Simulation summary

PrOs2Si2 (praseodymium osmium silicide) in I4/mmm | r2SCAN | volumetric mass density 10.92 g/cc | energy relative to the most stable decomposition products -94 meV per atom | N(EF) 0.45 per eV per atom
Na3SrMnO5 (sodium strontium manganese oxide) in P1 | r2SCAN | volumetric mass density 3.74 g/cc | energy relative to the most stable decomposition products 102 meV per atom | cohesive energy 4.22 eV per atom